## OH-terminated α-cristobalite SiO2(101) with 4.9 single Si-OH groups per nm², band of the O-H stretch of OH bonded to Hf and Si (one mode per cell) at the reacting site after the step Hf-O-H* + SiCl4 → Hf-O-SiCl3* + HCl (earlier: HfCl4 binds at O-H and loses Cl as HCl, then H2O replaces the grafted group's Cl with OH, releasing HCl (three times)), slab model with a cell area of 1.6 nm²
r2SCAN+rVV10 results
remark: not checked against measurements; the product may have lower forms
absolute IR intensity A per cell (E-field perpendicular to the surface): 11 km/mol

## hydrogen-terminated Si(001) 2×1 surface, band of the twist of BH2 bonded to Ge and Si (mixed with the Ge-B stretch of BH2 bonded to Ge and Si; the higher in wavenumber of 2 such; one mode per cell) at the reacting site after the step BH3(g) + H* → BH2* + H2(g) (at a surface Ge atom next to Si), slab model with a cell area of 2.4 nm²
GGA-PBEsol results
remark: not checked against measurements; the product may have lower forms
absolute IR intensity A per cell (E-field perpendicular to the surface): 0.3 km/mol